DFT results

Within DFT (PBE), TiMoSi2 in Pmc21 ((100) biaxial strain, ε = +0.75%) is found to have a V/N of 14.6 A^3/atom.

Within DFT-LDA, zinc-blende cadmium(II) oxide ((110) biaxial strain, ε = +1%) is found to have a total energy per atom referenced to zero strain of 1.079 meV per atom and an average of the two in-plane principal stresses (tension taken as positive) of 1.109 GPa.

In the lab, unstrained Ni3Fe (Cu3Au type, Pm-3m) shows a saturation moment per atom of 1.2 μB (ordered, approximate). Ni3Fe in I4/mmm (uniaxially strained by -0.75% along [110]) was studied in DFT (PBE), where its net spin moment equals 1.14 μ_B/atom.

Ba2TiSnO6 in P4mm was studied in DFT (PBEsol), where its cell length a equals 5.717 Å, its c lattice constant equals 4.135 Å, its mass density equals 6.601 g cm⁻³ and its average nearest-neighbor distance equals 2.136 Å.

Ge2SbAsTe5 in P3m1 was studied in rev-vdW-DF2, where its cell length a equals 4.212 Å, its c lattice constant equals 16.90 Å, its mass density equals 6.269 g cm⁻³ and its average nearest-neighbor distance equals 2.957 Å.

Within DFT (PBEsol), ordered HfSi0.75Ge0.25 in P2/m (constrained to the Ti4Si3Ge lattice) is found to have an average DOS within approximately ±0.2 eV of the Fermi level of 0.309 states/eV per atom.

Within SevenNet-l3i5+D3(BJ) (machine-learned potential), sodium lanthanum titanate in I-42m ((100) biaxial strain, ε = -2.4%) is found to have a total energy per atom referenced to zero strain of 15.06 meV per atom and an average of the two in-plane principal stresses (tension taken as positive) of -9.033 GPa.

Within DFT-LDA, CrFe4 in C2/m is found to have a net spin moment of 1.57 μ_B/atom.